[AM05] ZnRuTi2 (space group No. 123): density of states within about 0.4 eV of the Fermi level = 0.580 states/eV per atom
[MS0] Zr2CP (space group No. 123): density of states within about 0.4 eV of the Fermi level = 0.298 states/eV per atom, energy of mixing from ZrC and ZrP in the Fm-3m structure = 258.2 meV/atom
[optB88-vdW] Al6Ga3ZrHf2 (space group No. 69), biaxially strained by +1.6% in the (001) plane: density of states within about 0.4 eV of the Fermi level = 0.321 states/eV per atom
[WC] Fe3Ni3Zn2C2 (space group Fmmm): density of states within about 0.4 eV of the Fermi level = 0.819 states/eV per atom, spin polarisation near the Fermi level = -20.38 %, largest spin moment on one atom = 1.846 μB
[optB88-vdW] Hf6AuSn (space group Pm-3): density of states within about 0.4 eV of the Fermi level = 0.842 states/eV per atom
[r²SCAN] CoRh5 (space group No. 123), external pressure of 6 GPa (remark: doubtful): density of states within about 0.4 eV of the Fermi level = 1.223 states/eV per atom
[AM05] W2Ti3Si2C7 (space group No. 160): density of states within about 0.4 eV of the Fermi level = 0.275 states/eV per atom
[HSE06] V3Te4 (space group No. 176): density of states within about 0.4 eV of the Fermi level = 0.264 states/eV per atom
[r²SCAN] Al2Ni (space group No. 58), lattice parameters set to NiSi2 values: density of states within about 0.4 eV of the Fermi level = 0.459 states/eV per atom, highest zone-centre vibration of the computed cell = 472.4 cm⁻¹
[GGA-PBEsol] Au2Cr (space group No. 69): density of states within about 0.4 eV of the Fermi level = 0.547 states/eV per atom, largest spin moment on one atom = 3.297 μB
[GGA-PBEsol] Cr3VB2 (space group No. 42): density of states within about 0.4 eV of the Fermi level = 0.779 states/eV per atom, highest zone-centre vibration of the computed cell = 681.9 cm⁻¹
[r²SCAN] VTiB4 (space group No. 191), (1,1) superlattice: density of states within about 0.4 eV of the Fermi level = 0.307 states/eV per atom, Drude plasma energy (mean over directions) = 5.662 eV, Drude plasma energy (in the basal plane) = 5.806 eV, Drude plasma energy (along c) = 5.362 eV, resistivity times mean free path, ρλ (mean over directions) = 8.931 10⁻¹⁶ Ω m², resistivity times mean free path, ρλ (in the basal plane) = 8.338 10⁻¹⁶ Ω m²